Calculated properties

At the HSE level, B on Mg's site next to a vacancy of O in MgO [Fm-3m] (charge 0, spin 1/2, about Cs symmetry, nucleus: Mg with 5 O at 2.04 to 2.11 Å, 3.9 Å from the atom with the most spin) (remark: the isotropic part lacks core polarization) shows a principal ²⁵Mg hyperfine value (smallest in size) of -24.1 MHz, a principal ²⁵Mg hyperfine value (middle in size) of -24.1 MHz and a principal ²⁵Mg hyperfine value (largest in size) of -28.9 MHz.